Computed values

harmonic transition-state theory on r2SCAN+rVV10//rev-vdW-DF2 predicts that the carbon-depositing step CHCC* → CHC* + C* on the (10-11) face of ruthenium (remark: the same calculation in rev-vdW-DF2 missed its lab check on barriers) has a log10 of the forward rate constant in s⁻¹ at 200 °C of 4.2, a log10 of the forward rate constant in s⁻¹ at 300 °C of 5.7, a log10 of the forward rate constant in s⁻¹ at 400 °C of 6.8 and a base-10 logarithm of the per-site reverse rate constant in s⁻¹ at 300 °C and unit coverages of -3.3. harmonic transition-state theory on rev-vdW-DF2 gives Mo(110): SiH<sub>3</sub>OC(CH<sub>3</sub>)(CHC(CH<sub>3</sub>)(O))* -> SiH<sub>2</sub>OC(CH<sub>3</sub>)(CHC(CH<sub>3</sub>)(O))* + H* (remark: this method missed its lab check on barriers; a lower, chelated state may have been missed; it probably has a faster way to split) a log10 of the forward rate constant in s⁻¹ at 200 °C of 13.0, a log10 of the forward rate constant in s⁻¹ at 300 °C of 13.1 and a log10 of the forward rate constant in s⁻¹ at 400 °C of 13.1.